1. niobium dioxide [I41/amd, #141], under biaxial strain of +3% in the (001) plane: WC density of states within about 0.2 eV of the Fermi energy 0.315 states/eV per atom
2. HfTi3Si4 [Pmmm, #47]: LAK density of states within about 0.2 eV of the Fermi energy 0.476 states/eV per atom